Relaxed structures from a DFT study of interstitial H in amorphous In-Sn-Zn oxide (In:Sn:Zn = 4:1:1)

They can include metastable forms and reference structures, such as a clean host or a free molecule. Learned potentials proposed many of the starting structures, and made any amorphous part.

A periodic cell (HIn40O90Sn10Zn10, charge +1), relaxed in HSE06:
151
Lattice="12.5152 0 0 0 12.5152 0 0 0 12.5152" pbc="T T T"
In 3.244 3.349 0.114
O 6.842 7.393 0.232
Sn 6.827 9.45 0.199
Zn 4.756 6.537 0.417
Sn 9.505 11.28 0.536
O 5.237 2.674 0.669
In 6.072 0.573 0.834
O 1.618 7.442 0.835
O 4.916 9.586 0.807
Zn 9.482 4.864 0.923
In 10.588 8.521 0.936
O 7.819 1.744 1.014
In 12.206 2.956 0.95
O 10.183 3.126 1.009
In 3.268 10.9 0.961
O 10.593 0.337 1.103
O 7.434 11.318 1.081
O 3.488 5.207 1.192
In 1.272 5.429 1.537
O 1.766 3.24 1.562
O 7.588 4.957 1.561
O 1.263 11.261 1.596
H 8.26 1.275 1.743
O 4.358 12.481 1.729
O 9.497 6.838 1.76
In 6.429 3.391 2.192
Sn 7.412 6.838 2.243
O 7.13 8.892 2.32
O 9.814 10.178 2.346
O 5.293 6.882 2.393
O 11.936 4.964 2.553
O 11.934 8.265 2.574
O 3.011 9.687 2.776
O 12.268 2.099 2.945
In 1.503 8.248 2.881
In 5.006 8.988 2.951
In 10.827 0.583 3.146
O 6.271 1.516 3.205
In 7.818 10.718 3.24
O 8.782 0.113 3.34
In 4.091 5.342 3.299
O 2.032 6.296 3.41
In 10.852 6.565 3.435
In 1.838 2.401 3.493
In 1.549 11.304 3.622
O 3.7 3.24 3.745
In 4.639 0.285 3.771
O 5.667 10.932 3.898
O 2.551 0.51 4.018
O 6.021 4.411 3.956
In 11.184 9.785 4.125
O 7.969 6.6 4.166
O 12.008 11.715 4.155
In 11.526 3.568 4.361
In 7.866 1.556 4.464
O 0.891 9.526 4.55
O 10.436 8.075 4.837
O 4.786 8.336 4.933
O 1.042 3.699 4.968
O 10.776 1.543 5.076
O 8.764 3.278 5.149
O 10.969 5.378 5.085
O 7.948 9.883 5.117
Zn 1.748 5.579 5.314
In 7.457 4.962 5.449
O 3.82 5.419 5.45
In 8.574 7.986 5.647
O 4.765 1.114 5.734
In 4.49 3.353 5.684
In 5.246 10.11 5.949
O 3.271 11.081 5.984
O 2.253 7.503 6.16
O 8.185 0.708 6.314
O 10.482 10.596 6.285
In 11.89 12.268 6.32
O 0.961 1.062 6.435
In 1.935 9.572 6.433
Sn 4.361 7.069 6.528
O 6.334 3.513 6.645
In 2.928 0.546 6.719
Sn 9.754 2.129 6.738
O 6.317 6.436 6.681
In 8.444 11.045 6.835
Zn 6.205 0.593 6.947
O 8.941 6.165 6.881
In 0.811 3.086 7.041
O 11.232 3.477 6.959
O 3.013 2.786 7.149
O 6.385 11.242 7.123
O 0.816 5.294 7.204
In 11.087 5.661 7.178
O 4.745 8.767 7.545
O 0.498 10.8 7.456
Zn 11.4 9.433 7.642
O 11.98 7.59 7.658
O 8.123 8.745 7.688
O 10.698 0.651 7.778
Sn 1.434 7.041 8.034
O 3.39 6.303 8.214
O 8.705 2.796 8.253
Sn 7.56 6.825 8.259
O 2.003 8.913 8.478
Sn 6.745 3.228 8.584
O 6.066 1.299 8.698
O 2.881 0.525 8.884
O 8.464 11.551 8.961
O 0.935 2.933 9.214
O 7.628 4.99 9.208
In 3.122 2.774 9.269
O 4.99 3.812 9.334
O 11.089 5.113 9.42
O 10.578 10.013 9.405
In 1.611 10.829 9.368
O 5.988 7.093 9.571
In 4.877 8.945 9.62
In 10.436 12.243 9.63
O 3.767 10.682 9.721
In 8.518 9.498 9.785
O 8.712 7.387 9.946
In 9.508 3.718 9.974
In 4.286 5.723 9.988
O 1.09 6.651 10.019
In 7.37 0.44 10.114
O -0.001 12.115 10.199
Zn 0.01 1.631 10.318
In 0.542 4.667 10.355
O 10.552 1.977 10.513
Sn 3.951 12.511 10.535
O 7.458 2.579 10.575
Zn 10.418 6.533 10.64
O 6.595 9.665 10.704
O 2.718 4.399 10.777
Zn 11.648 9.418 10.858
O 3.834 1.945 11.075
O 1.086 9.611 11.066
In 7.362 6.12 11.16
O 3.73 7.576 11.152
Zn 5.793 3.216 11.353
Sn 1.761 7.83 11.45
O 5.777 12.44 11.365
O 9.071 12.41 11.386
O 9.197 5.157 11.524
O 5.545 5.184 11.652
O 11.427 7.706 11.736
O 2.556 11.869 11.792
O 0.46 1.526 12.191
O 8.855 9.478 12.232
Zn 9.655 1.706 12.328
O 0.187 4.71 12.347
In 0.377 11.992 12.406
O 11.307 10.508 12.478

A periodic cell (HIn40O90Sn10Zn10, charge +1), relaxed in r2SCAN:
151
Lattice="12.5152 0 0 0 12.5152 0 0 0 12.5152" pbc="T T T"
In 3.372 3.495 0.03
O 6.772 7.395 0.228
Sn 6.778 9.466 0.199
Zn 4.803 6.584 0.388
Sn 9.47 11.261 0.566
O 7.628 2.056 0.739
O 5.135 2.718 0.798
O 1.619 7.539 0.81
O 4.868 9.558 0.817
In 6.143 0.605 0.911
In 10.543 8.483 0.94
In 12.155 3.118 1.044
Zn 9.435 4.828 0.995
In 3.255 10.926 1.013
O 10.664 0.294 1.062
O 3.486 5.319 1.139
O 7.414 11.318 1.128
O 10.137 3.092 1.192
In 1.295 5.496 1.432
O 1.787 3.258 1.479
O 7.513 4.955 1.526
O 1.209 11.204 1.672
O 4.374 12.496 1.743
O 9.475 6.789 1.769
In 6.479 3.326 2.293
Sn 7.401 6.822 2.269
O 7.119 8.876 2.329
O 9.795 10.114 2.335
O 5.302 6.875 2.428
O 11.972 4.979 2.486
O 11.923 8.247 2.562
O 3.018 9.721 2.829
In 1.495 8.283 2.851
O 12.274 2.16 3.014
In 4.989 8.97 2.965
In 10.894 0.569 3.111
O 6.368 1.408 3.206
In 4.107 5.335 3.282
O 2.065 6.319 3.344
In 7.802 10.674 3.281
In 10.875 6.554 3.443
O 8.907 12.46 3.425
In 1.849 2.475 3.467
O 3.733 3.245 3.733
In 1.606 11.303 3.719
In 4.642 0.299 3.78
O 5.647 10.918 3.892
O 2.546 0.573 4.031
O 6.034 4.388 4.016
In 11.185 9.785 4.103
O 8.01 6.542 4.177
O 12.042 11.702 4.164
In 8.03 1.496 4.401
In 11.488 3.542 4.508
O 0.866 9.48 4.558
O 10.386 8.089 4.81
O 4.706 8.313 4.941
O 1.074 3.779 5.026
O 10.743 1.438 5.11
O 8.88 3.285 5.08
O 11.233 5.477 5.139
Zn 1.743 5.627 5.2
O 7.777 9.822 5.181
In 7.494 4.912 5.485
O 3.814 5.401 5.456
O 4.758 1.11 5.738
In 4.517 3.35 5.712
In 8.548 7.96 5.664
In 5.266 10.105 5.927
O 3.204 11.053 5.871
O 2.146 7.39 6.16
O 8.165 0.701 6.325
O 10.415 10.588 6.278
In 11.838 12.261 6.321
O 0.918 1.058 6.416
In 1.904 9.517 6.417
Sn 4.359 7.045 6.54
O 6.408 3.424 6.634
In 2.894 0.518 6.679
O 6.333 6.427 6.684
Sn 9.738 2.082 6.78
Zn 6.206 0.642 6.948
O 11.233 3.452 6.868
O 8.959 6.123 6.885
In 8.384 11.017 6.871
O 2.999 2.721 7.142
In 0.827 3.069 7.082
O 6.32 11.275 7.174
In 11.09 5.651 7.259
O 0.448 10.776 7.431
O 4.737 8.782 7.527
Zn 11.355 9.428 7.62
O 0.749 5.176 7.693
O 11.968 7.604 7.669
O 8.134 8.733 7.721
O 10.715 0.661 7.862
Sn 1.423 7.043 8.088
O 3.4 6.378 8.248
O 8.695 2.819 8.251
Sn 7.579 6.8 8.277
O 2.024 8.938 8.468
Sn 6.696 3.221 8.637
O 5.98 1.284 8.733
O 2.778 0.338 8.857
O 4.887 3.898 9.045
O 8.435 11.543 8.987
O 7.611 4.984 9.242
O 0.925 2.833 9.264
In 3.126 2.779 9.26
In 1.585 10.888 9.312
O 11.011 5.067 9.439
O 10.571 10.008 9.402
O 6.009 7.103 9.59
In 4.885 8.949 9.605
In 10.381 12.238 9.705
In 8.52 9.48 9.832
O 3.713 10.606 9.906
In 9.487 3.643 10.029
In 4.353 5.69 9.974
O 8.739 7.36 9.975
In 7.279 0.387 10.144
O 1.05 6.756 10.083
In 0.555 4.709 10.213
Zn 12.47 1.605 10.332
O 12.465 12.133 10.268
O 7.497 2.568 10.513
Sn 3.882 12.494 10.582
O 10.559 1.952 10.69
O 2.724 4.47 10.713
Zn 10.409 6.447 10.702
O 6.576 9.71 10.698
Zn 11.621 9.295 10.806
O 3.522 1.891 11.088
O 1.034 9.678 11.059
In 7.375 6.133 11.178
O 3.81 7.574 11.165
Sn 1.859 7.933 11.431
O 8.986 12.399 11.438
O 5.702 12.462 11.431
O 9.17 5.088 11.591
O 5.601 5.077 11.665
O 11.376 7.652 11.757
O 2.471 11.923 11.889
Zn 6.469 3.272 11.956
O 0.181 4.699 12.248
O 8.798 9.456 12.232
O 0.476 1.461 12.314
H 1.439 1.541 12.392
O 11.227 10.409 12.439
In 0.321 11.77 12.414
Zn 9.474 1.707 12.51

A periodic cell (HIn40O90Sn10Zn10, charge +1), relaxed in HSE06:
151
Lattice="12.5152 0 0 0 12.5152 0 0 0 12.5152" pbc="T T T"
In 3.372 3.484 0.054
O 6.798 7.388 0.242
Sn 6.801 9.45 0.219
Zn 4.814 6.548 0.419
Sn 9.474 11.262 0.558
O 7.614 2.052 0.746
O 5.14 2.724 0.785
O 1.613 7.491 0.809
O 4.899 9.567 0.836
In 6.151 0.598 0.905
Zn 9.412 4.843 0.95
In 10.544 8.485 0.947
In 3.283 10.918 1.028
O 10.593 0.311 1.094
O 10.157 3.128 1.118
In 12.165 3.092 1.057
O 7.429 11.313 1.123
O 3.49 5.291 1.191
O 1.794 3.221 1.48
In 1.318 5.466 1.5
O 7.513 4.952 1.55
O 1.232 11.217 1.641
O 9.479 6.791 1.783
O 4.406 12.478 1.752
In 6.459 3.326 2.293
Sn 7.398 6.816 2.282
O 7.127 8.869 2.333
O 9.811 10.116 2.333
O 5.301 6.877 2.439
O 12.004 4.945 2.529
O 11.933 8.232 2.56
O 3.015 9.693 2.815
In 1.502 8.256 2.869
O 12.276 2.105 2.977
In 5 8.971 2.982
In 10.861 0.554 3.13
O 6.35 1.421 3.219
In 4.104 5.343 3.326
In 7.813 10.665 3.276
O 2.048 6.306 3.406
In 10.886 6.536 3.425
In 1.864 2.432 3.451
O 8.886 12.457 3.471
In 1.561 11.303 3.673
In 4.65 0.274 3.793
O 3.715 3.255 3.766
O 5.658 10.906 3.914
O 2.552 0.529 3.995
O 6.024 4.396 4.003
In 11.184 9.769 4.106
O 7.966 6.561 4.193
O 12.015 11.694 4.171
In 7.991 1.484 4.424
In 11.522 3.519 4.454
O 0.873 9.501 4.546
O 10.421 8.065 4.811
O 1.062 3.694 4.981
O 4.759 8.323 4.959
O 10.755 1.486 5.098
O 8.802 3.256 5.12
O 11.033 5.384 5.085
O 7.871 9.828 5.161
Zn 1.743 5.577 5.317
In 7.466 4.918 5.485
O 3.812 5.408 5.484
O 4.738 1.107 5.745
In 4.491 3.348 5.729
In 8.577 7.958 5.657
O 3.231 11.063 5.943
In 5.244 10.105 5.958
O 2.227 7.483 6.169
O 8.18 0.707 6.338
O 10.435 10.593 6.297
In 11.841 12.264 6.334
O 0.928 1.04 6.444
In 1.904 9.553 6.423
Sn 4.355 7.065 6.554
In 2.899 0.519 6.717
O 6.359 3.459 6.656
O 6.312 6.42 6.7
Sn 9.735 2.111 6.765
O 11.241 3.457 6.906
O 8.95 6.148 6.89
In 8.404 11.032 6.85
Zn 6.208 0.642 6.952
In 0.82 3.066 7.055
O 6.351 11.276 7.129
O 2.987 2.727 7.17
In 11.093 5.651 7.19
O 0.812 5.273 7.268
O 0.457 10.784 7.443
O 4.752 8.776 7.561
Zn 11.366 9.429 7.641
O 11.968 7.588 7.666
O 8.12 8.734 7.712
O 10.699 0.669 7.843
Sn 1.428 7.049 8.051
O 8.697 2.864 8.231
O 3.385 6.359 8.25
Sn 7.559 6.815 8.264
O 1.994 8.934 8.475
Sn 6.698 3.241 8.64
O 6.02 1.303 8.727
O 2.783 0.357 8.878
O 8.427 11.55 8.982
O 4.89 3.874 9.119
O 7.593 5.006 9.226
In 3.114 2.791 9.283
O 0.916 2.921 9.251
In 1.6 10.865 9.321
O 11.079 5.08 9.423
O 10.553 10.016 9.414
O 5.996 7.107 9.594
In 4.876 8.948 9.634
In 10.378 12.24 9.686
In 8.496 9.493 9.803
O 3.73 10.63 9.871
In 9.511 3.662 9.995
In 4.345 5.694 9.979
O 1.057 6.708 10.04
O 8.719 7.382 9.957
In 7.296 0.414 10.142
O 12.474 12.13 10.246
Zn 12.467 1.612 10.283
In 0.552 4.702 10.337
O 7.516 2.588 10.505
O 10.559 1.961 10.641
Sn 3.875 12.501 10.588
Zn 10.395 6.478 10.651
O 6.581 9.688 10.724
O 2.726 4.474 10.756
Zn 11.607 9.322 10.828
O 3.451 1.878 11.107
O 1.039 9.639 11.053
In 7.366 6.157 11.155
O 3.771 7.572 11.155
Sn 1.822 7.884 11.429
O 9.001 12.397 11.423
O 5.7 12.509 11.408
O 9.161 5.108 11.541
O 5.608 5.101 11.669
O 11.36 7.663 11.753
O 2.498 11.873 11.888
Zn 6.48 3.282 11.951
O 8.814 9.461 12.249
O 0.47 1.456 12.278
H 1.43 1.55 12.344
O 0.19 4.709 12.328
In 0.36 11.766 12.382
Zn 9.467 1.709 12.504
O 11.245 10.441 12.455

A periodic cell (HIn40O90Sn10Zn10, charge -1), relaxed in r2SCAN:
151
Lattice="12.5152 0 0 0 12.5152 0 0 0 12.5152" pbc="T T T"
Zn 9.31 1.605 0.117
O 10.306 3.191 0.085
In 3.307 3.295 0.074
O 6.744 7.412 0.229
Sn 6.814 9.479 0.192
Zn 4.827 6.531 0.408
Sn 9.513 11.253 0.542
O 7.568 2.053 0.782
O 1.671 7.524 0.811
O 4.902 9.571 0.813
In 6.107 0.583 0.932
O 5.125 2.706 0.863
In 12.19 2.881 0.862
In 10.608 8.503 0.923
Zn 9.583 4.775 1.039
In 3.277 10.898 0.987
O 7.446 11.329 1.148
O 10.467 0.368 1.184
O 3.568 5.231 1.171
In 1.465 5.465 1.357
O 1.749 3.301 1.534
O 7.603 4.909 1.55
O 1.25 11.239 1.591
O 9.399 6.958 1.691
O 4.327 12.505 1.753
Sn 7.415 6.804 2.226
In 6.546 3.285 2.33
O 7.107 8.867 2.335
O 9.834 10.098 2.283
O 5.313 6.831 2.456
O 10.877 4.698 2.614
O 11.87 8.138 2.603
O 2.972 9.644 2.784
O 12.213 2.145 2.863
H 9.22 2.217 2.899
In 1.425 8.221 2.884
In 4.974 8.956 2.949
In 10.797 0.613 3.199
O 6.418 1.335 3.224
In 4.083 5.279 3.328
O 1.879 6.201 3.332
In 7.77 10.649 3.291
In 1.769 2.434 3.488
In 10.558 6.574 3.53
In 1.581 11.292 3.633
In 4.646 0.317 3.796
O 3.684 3.206 3.765
O 5.606 10.911 3.848
O 9.005 12.162 3.903
O 2.524 0.543 4.049
O 6.059 4.331 4.046
O 8.13 6.501 4.137
In 11.127 9.823 4.105
O 12.05 11.73 4.128
In 8.212 1.558 4.3
In 11.269 3.612 4.439
O 0.835 9.5 4.529
O 10.255 8.168 4.835
O 0.903 3.688 4.924
O 4.732 8.341 4.922
O 11.604 5.683 5.141
O 10.799 1.535 5.157
Zn 1.171 5.697 5.208
O 7.655 9.826 5.228
O 8.989 3.429 5.256
O 3.896 5.419 5.44
In 7.504 4.921 5.515
O 4.757 1.152 5.738
In 4.535 3.379 5.726
In 8.423 7.985 5.706
In 5.366 10.121 5.926
O 3.283 11.07 5.902
O 2.182 7.451 6.108
O 10.44 10.574 6.242
O 8.14 0.893 6.302
In 11.868 12.279 6.263
In 1.959 9.546 6.373
O 0.935 1.063 6.486
Sn 4.365 7.061 6.494
O 6.422 6.529 6.617
In 2.916 0.538 6.666
O 6.418 3.478 6.702
In 8.457 11.224 6.758
Zn 6.234 0.766 6.938
Sn 9.745 2.177 6.856
O 11.243 3.543 6.922
O 9.023 6.168 6.901
In 0.831 3.111 7.013
O 3.001 2.768 7.107
O 6.388 11.39 7.117
O 0.825 5.277 7.347
In 11.122 5.691 7.281
O 0.493 10.776 7.37
O 4.793 8.78 7.497
Zn 11.387 9.457 7.606
O 10.583 0.533 7.689
O 11.996 7.633 7.734
O 8.087 8.752 7.741
Sn 1.471 7.055 8.045
O 3.435 6.382 8.233
Sn 7.607 6.829 8.296
O 8.765 2.875 8.4
O 2.076 8.938 8.451
Sn 6.769 3.279 8.702
O 2.851 0.448 8.845
O 6.036 1.337 8.765
O 8.459 11.587 8.962
O 4.915 3.927 9.068
In 3.172 2.78 9.231
O 1.009 2.961 9.205
O 7.605 5.054 9.261
In 1.659 10.885 9.267
O 10.594 10.057 9.377
O 11.122 5.069 9.536
O 6.003 7.115 9.589
In 4.894 8.936 9.583
In 10.454 12.286 9.635
O 3.814 10.674 9.701
In 8.521 9.544 9.764
In 4.343 5.694 10.005
O 1.122 6.68 10.037
O 8.772 7.431 9.969
In 7.352 0.441 10.148
O 0.08 12.09 10.134
O 10.736 1.794 10.22
Zn 0.146 1.59 10.257
In 9.65 3.57 10.316
In 0.58 4.682 10.38
Sn 3.993 12.506 10.516
O 7.532 2.621 10.603
Zn 10.439 6.527 10.697
O 6.586 9.699 10.697
O 2.731 4.441 10.834
Zn 11.666 9.431 10.803
O 3.764 1.912 11.029
O 1.103 9.675 11.022
In 7.4 6.177 11.174
O 3.786 7.574 11.157
Sn 1.819 7.908 11.413
O 5.785 12.424 11.434
O 9.023 12.455 11.447
O 9.194 5.261 11.619
O 5.632 5.108 11.671
O 11.491 7.739 11.718
O 2.611 11.84 11.793
Zn 6.403 3.297 11.983
O 0.584 1.492 12.152
O 8.836 9.49 12.191
In 0.47 11.938 12.317
O 0.148 4.794 12.418
O 11.321 10.553 12.42

A periodic cell (HIn40O90Sn10Zn10, charge -1), relaxed in HSE06:
151
Lattice="12.5152 0 0 0 12.5152 0 0 0 12.5152" pbc="T T T"
Zn 9.313 1.608 0.121
O 10.326 3.188 0.093
In 3.322 3.298 0.071
O 6.766 7.408 0.24
Sn 6.825 9.467 0.207
Zn 4.865 6.501 0.43
Sn 9.507 11.256 0.543
O 7.561 2.048 0.783
O 5.135 2.712 0.844
O 1.673 7.505 0.773
O 4.923 9.573 0.826
In 6.118 0.576 0.915
In 12.209 2.862 0.854
In 10.58 8.504 0.939
Zn 9.567 4.754 1.049
In 3.303 10.895 1.01
O 7.444 11.321 1.147
O 10.412 0.366 1.219
O 3.589 5.221 1.195
In 1.499 5.456 1.345
O 1.768 3.286 1.527
O 7.594 4.912 1.571
O 1.265 11.208 1.574
O 9.392 6.962 1.719
O 4.365 12.491 1.756
Sn 7.419 6.804 2.246
In 6.541 3.278 2.324
O 7.108 8.866 2.345
O 9.839 10.103 2.285
O 5.326 6.834 2.471
O 10.835 4.699 2.649
O 11.87 8.142 2.594
In 1.42 8.227 2.844
O 2.981 9.621 2.772
O 12.214 2.142 2.85
H 9.199 2.241 2.915
In 4.982 8.955 2.963
In 10.785 0.622 3.211
O 6.409 1.351 3.241
In 4.101 5.281 3.345
O 1.864 6.214 3.309
In 7.77 10.647 3.296
In 1.765 2.435 3.486
In 10.567 6.579 3.533
In 1.551 11.304 3.603
In 4.652 0.31 3.798
O 3.655 3.232 3.799
O 5.607 10.909 3.864
O 8.988 12.172 3.897
O 2.526 0.531 3.993
O 6.056 4.325 4.03
In 11.127 9.826 4.098
O 12.033 11.734 4.132
O 8.109 6.511 4.156
In 8.204 1.562 4.303
In 11.261 3.616 4.441
O 0.843 9.515 4.498
O 10.256 8.176 4.818
O 0.887 3.676 4.921
O 4.74 8.355 4.938
O 11.598 5.682 5.142
O 10.798 1.557 5.152
Zn 1.155 5.694 5.191
O 7.68 9.823 5.225
O 8.969 3.433 5.277
O 3.923 5.438 5.443
In 7.482 4.922 5.509
O 4.731 1.152 5.738
In 4.511 3.385 5.741
In 8.44 7.987 5.71
In 5.355 10.125 5.939
O 3.28 11.07 5.937
O 2.189 7.462 6.109
O 10.438 10.588 6.248
O 8.153 0.901 6.298
In 11.871 12.286 6.269
In 1.947 9.548 6.35
O 0.945 1.064 6.481
Sn 4.372 7.073 6.502
O 6.42 6.525 6.625
In 2.916 0.533 6.687
O 6.388 3.5 6.706
In 8.459 11.234 6.741
Zn 6.235 0.773 6.922
Sn 9.745 2.19 6.851
O 11.247 3.547 6.924
O 9.03 6.187 6.911
In 0.829 3.112 7.015
O 2.994 2.771 7.127
O 6.402 11.397 7.082
O 0.827 5.279 7.337
In 11.126 5.692 7.276
O 0.493 10.776 7.355
O 4.806 8.78 7.51
Zn 11.387 9.46 7.616
O 10.594 0.554 7.685
O 12.003 7.624 7.723
O 8.084 8.743 7.743
Sn 1.475 7.054 8.031
O 3.438 6.384 8.226
Sn 7.603 6.83 8.289
O 8.774 2.914 8.383
O 2.058 8.938 8.42
O 6.086 1.351 8.746
Sn 6.777 3.287 8.694
O 2.871 0.436 8.847
O 8.46 11.589 8.957
O 4.922 3.903 9.107
In 3.168 2.782 9.244
O 1.012 2.97 9.219
O 7.579 5.065 9.248
In 1.655 10.861 9.252
O 10.583 10.056 9.388
O 11.133 5.061 9.553
O 6.005 7.121 9.584
In 4.908 8.944 9.59
In 10.453 12.281 9.624
In 8.513 9.544 9.748
O 3.803 10.663 9.717
In 4.357 5.695 9.991
O 1.131 6.684 10.028
O 8.756 7.433 9.965
In 7.361 0.449 10.142
O 0.091 12.072 10.117
O 10.724 1.782 10.212
Zn 0.137 1.58 10.257
In 9.659 3.562 10.305
In 0.592 4.692 10.385
Sn 3.97 12.493 10.529
O 7.55 2.623 10.591
Zn 10.416 6.513 10.704
O 6.599 9.69 10.713
O 2.748 4.453 10.842
Zn 11.649 9.428 10.829
O 3.698 1.889 11.037
O 1.096 9.649 10.999
O 3.791 7.586 11.122
In 7.399 6.192 11.162
Sn 1.847 7.907 11.389
O 9.02 12.449 11.446
O 5.774 12.459 11.407
O 9.167 5.234 11.609
O 5.645 5.122 11.662
O 11.431 7.743 11.737
O 2.626 11.808 11.816
Zn 6.427 3.307 11.976
O 0.547 1.45 12.157
O 8.836 9.495 12.215
In 0.491 11.908 12.301
O 0.188 4.767 12.422
O 11.317 10.579 12.424

A periodic cell (HIn40O90Sn10Zn10, charge -1), relaxed in r2SCAN:
151
Lattice="12.5152 0 0 0 12.5152 0 0 0 12.5152" pbc="T T T"
In 3.32 3.376 0.105
O 6.772 7.424 0.206
Sn 6.8 9.484 0.181
Zn 4.774 6.535 0.398
Sn 9.484 11.282 0.55
O 7.602 1.988 0.609
O 4.884 9.576 0.8
In 6.093 0.607 0.933
O 5.156 2.77 0.906
In 12.2 2.954 0.919
O 10.19 3.172 0.913
Zn 9.538 4.918 0.933
O 1.573 7.472 0.863
In 10.613 8.531 0.924
In 3.237 10.903 0.952
O 10.555 0.363 1.105
O 7.428 11.325 1.127
O 3.459 5.276 1.162
O 7.565 5.006 1.41
In 1.244 5.434 1.542
O 1.765 3.278 1.552
O 1.231 11.277 1.621
O 9.494 6.854 1.717
O 4.302 12.49 1.716
Sn 7.404 6.83 2.224
In 6.761 3.272 2.28
O 7.121 8.88 2.318
O 9.815 10.112 2.308
O 5.3 6.858 2.407
O 11.84 4.968 2.538
O 11.922 8.253 2.595
O 2.981 9.676 2.78
O 12.253 2.123 2.929
H 8.586 2.762 2.918
In 1.489 8.215 2.932
In 4.977 8.964 2.936
In 10.857 0.578 3.139
O 6.368 1.29 3.164
In 4.141 5.242 3.254
In 7.773 10.691 3.27
O 2.022 6.252 3.421
In 1.817 2.413 3.486
In 10.784 6.588 3.464
O 8.963 12.346 3.634
In 1.595 11.283 3.658
In 4.635 0.308 3.769
O 3.699 3.2 3.784
O 5.615 10.901 3.855
O 2.538 0.529 4.049
O 6.069 4.365 3.956
O 8.057 6.547 4.134
In 11.163 9.818 4.104
O 12.051 11.724 4.161
In 8.121 1.6 4.309
In 11.462 3.596 4.379
O 0.865 9.504 4.573
O 10.364 8.131 4.834
O 4.774 8.323 4.917
O 1.012 3.707 4.969
O 10.764 1.564 5.081
O 11.164 5.481 5.136
O 7.754 9.839 5.181
O 8.897 3.392 5.314
Zn 1.728 5.571 5.315
O 3.827 5.407 5.445
In 7.472 4.937 5.48
O 4.748 1.127 5.74
In 4.498 3.349 5.731
In 8.514 7.982 5.67
In 5.321 10.113 5.917
O 3.268 11.073 5.912
O 2.242 7.499 6.145
O 8.165 0.784 6.265
O 10.434 10.607 6.266
In 11.857 12.282 6.306
O 0.936 1.057 6.426
In 1.94 9.58 6.437
Sn 4.364 7.07 6.511
In 2.915 0.532 6.698
O 6.37 3.465 6.654
O 6.356 6.469 6.653
Sn 9.734 2.168 6.784
In 8.413 11.128 6.808
Zn 6.244 0.713 6.915
O 8.974 6.201 6.906
In 0.805 3.082 7.043
O 11.243 3.495 7.016
O 2.976 2.751 7.142
O 6.352 11.338 7.126
In 11.105 5.68 7.226
O 0.846 5.296 7.258
O 0.471 10.803 7.442
O 4.78 8.785 7.515
Zn 11.38 9.464 7.629
O 11.985 7.633 7.682
O 8.094 8.777 7.723
O 10.68 0.659 7.78
Sn 1.449 7.07 8.048
O 3.409 6.388 8.24
O 8.666 2.765 8.314
Sn 7.572 6.846 8.281
O 2.038 8.952 8.488
Sn 6.679 3.254 8.649
O 5.972 1.302 8.728
O 2.798 0.447 8.878
O 4.862 3.937 9.031
O 8.438 11.602 8.953
O 0.931 2.922 9.223
O 7.625 5.019 9.216
In 3.127 2.772 9.272
O 11.094 5.122 9.432
O 10.567 10.052 9.389
In 1.622 10.896 9.363
O 5.987 7.103 9.592
In 4.856 8.934 9.604
O 3.79 10.679 9.731
In 10.398 12.307 9.662
In 8.507 9.542 9.788
In 9.515 3.694 10.003
In 4.306 5.696 10.002
O 1.076 6.675 10.025
O 8.736 7.416 9.97
In 7.306 0.457 10.148
O 12.49 12.133 10.2
Zn 0.006 1.641 10.333
In 0.556 4.673 10.352
Sn 3.958 0.003 10.542
O 10.545 1.939 10.549
O 7.447 2.639 10.519
Zn 10.438 6.545 10.643
O 6.572 9.699 10.685
O 2.713 4.422 10.784
Zn 11.65 9.442 10.816
O 3.766 1.928 11.07
O 1.077 9.632 11.057
In 7.381 6.141 11.176
O 3.733 7.559 11.179
O 5.755 12.412 11.432
O 9.013 12.4 11.404
O 9.222 5.176 11.521
Sn 1.75 7.843 11.471
O 5.593 5.112 11.653
O 11.462 7.727 11.713
O 2.516 11.845 11.762
Zn 6.36 3.263 11.951
O 0.505 1.531 12.19
O 8.832 9.486 12.205
O 0.142 4.756 12.341
Zn 9.447 1.718 12.433
In 0.369 11.992 12.399
O 11.294 10.517 12.456
